Task: estimate the r2SCAN+rVV10 result for Hg3 Mg8 Nb1 Te12 (space group P1, #1).
Answer: maximum local moment m_max 1.82 μ_B, magnetization 0.00 T and ferromagnetic stabilization energy relative to the lowest competing magnetic order -2 meV per magnetic atom

Task: estimate the r²SCAN result for Au1 Pd3 (space group P63/mmc, #194) (remark: the magnetic order is undecided).
Answer: maximum local moment m_max 0.24 μ_B, magnetization 0.13 T, magnitude of the spin polarisation of the Fermi-level density of states 41 % and ferromagnetic stabilization energy relative to the lowest competing magnetic order 2 meV per magnetic atom

Q: What does r²SCAN give for O48 Sb1 Sn15 Tc1 Zr7 (space group P1, #1)?
A: The maximum local moment m_max is 2.47 μ_B and the magnetization is 0.05 T.

Q: What does r²SCAN give for NaBa4O4 (space group I4/m) (remark: the magnetic order is undecided)?
A: The maximum local moment m_max is 0.05 μ_B and the magnetization is 0.05 T.

Task: estimate the r²SCAN result for Mn2IrAu (space group P4/mmm).
Answer: maximum local moment m_max 3.90 μ_B, magnetization 0.00 T, magnitude of the spin polarisation of the Fermi-level density of states 0.00 % and ferromagnetic stabilization energy relative to the lowest competing magnetic order -201 meV per magnetic atom

Q: What does r²SCAN give for Mn1 Mo2 O12 Sc2 (space group Pbcn, #60) (remark: the magnetic order is undecided)?
A: The maximum local moment m_max is 0.74 μ_B, the magnetization is 0.04 T and the ferromagnetic stabilization energy relative to the lowest competing magnetic order is 0.0 meV per magnetic atom.

Task: estimate the r²SCAN result for Co3 Th1 (space group R-3m, #166).
Answer: maximum local moment m_max 1.95 μ_B, magnetization 0.00 T, magnitude of the spin polarisation of the Fermi-level density of states 0.00 % and ferromagnetic stabilization energy relative to the lowest competing magnetic order -26.8 meV per magnetic atom

Q: What does r²SCAN give for Co7 Ga1 Lu4 (space group P-3m1, #164)?
A: The maximum local moment m_max is 1.69 μ_B, the magnetization is 0.60 T, the magnitude of the spin polarisation of the Fermi-level density of states is 11 % and the ferromagnetic stabilization energy relative to the lowest competing magnetic order is 5 meV per magnetic atom.